We ran HSE06 on trigonal Al₃InP₃As (space group #156) and found that its heat of formation is -0.58 eV/atom.
When trigonal WHf₂Se₂Te₄ (space group #156) is calculated with rVV10, the heat of formation is -0.58 eV/atom.
When monoclinic Al₂CuSe₃I (space group #8) is calculated with r2SCAN, the shortest Al–neighbor distance in the first coordination shell is 2.391 Å and the distance from aluminum to the furthest atom in its first coordination sphere is 2.527 Å.
We ran SevenNet-l3i5 (machine-learned potential) on HfMnAu4 (space group C2/m) and found that its heat of formation is -0.38 eV/atom.
We ran LDA on trigonal NbHf₃S₈ (space group #164) and found that its volume is 19.8 Å³ per atom.
We ran LDA on rhombohedral Nb₄Se₇S (space group #160) and found that its density of states within about 0.4 eV of the Fermi energy is 0.715 states/eV per atom.
We ran r2SCAN on Au3Zn (space group P4/mmm) and found that its calculated band-gap energy is 0.00 eV.
We ran WC on tetragonal SnAu₂ (space group #140) (remark: doubtful) and found that its density of states within about 0.2 eV of the Fermi energy is 0.320 states/eV per atom.
When hexagonal SrCsCO₃F (space group #187) (biaxially strained by -0.75% in the (11-20) plane) is calculated with PBEsol, the volume is 17.1 Å³ per atom.
In experiments on ZnSe (zincblende, F-43m), the band gap is 2.67 eV. When rhombohedral zinc selenide (ZnSe) (space group #160) is calculated with HSE06, the calculated min. direct gap is 2.464 eV.
When MgSc2O4 (space group Cmce) is calculated with PBEsol (remark: without LO-TO splitting), the highest optical phonon frequency at Γ is 677 cm-1.
When Ru2Ga3 (space group I4/mmm) (+1.5% uniaxial strain along [100]) is calculated with MACE-MPA-0 (machine-learned potential), the min. optical phonon freq. at Γ (imag. as negative) is 94.10 cm-1.